First-principles data

[HSE06-D3(BJ)//r2SCAN+rVV10 with a ωB97M-V cluster correction] α-cristobalite SiO2(101) with 4.9 Si-H per nm², etch step (*O)3SiH + HF(g) + NH3(g) → (*O)3SiF + H2(g) + NH3(g) (HF replacing H, with NH3 as the proton's relay), in-plane cell area of 1.63 nm² (remark: not checked against measurements): pre-reaction coadsorption energy of the two molecules (negative values indicate binding) = -0.84 eV, ΣE(isolated products) − ΣE(isolated reactants) = -1.41 eV, final-state energy relative to the separated reactants (products still adsorbed) = -1.68 eV, energy cost of releasing both volatile products from the surface into the gas phase = 0.27 eV
[RPBE//r2SCAN+rVV10] Si(100)-(2×1) slab fully H-capped at the dimers, one H per dimer atom, etch step (*Si)2(*SiH)SiF + HF(g) + NH3(g) → (*Si)(*SiH)SiF2 + *SiH + NH3(g) (HF breaking the Si-Si back bond, with NH3 as the proton's relay), cell area 1.18 nm² (remark: not checked against measurements): ΔE_co-ads of the two molecules prior to reaction (negative means binding) = -0.14 eV, energy change of reaction, separated reactants to products after desorption = -0.33 eV, E(adsorbed products) − E(separated reactants) = -0.13 eV, ΔE_des of the gaseous product = -0.20 eV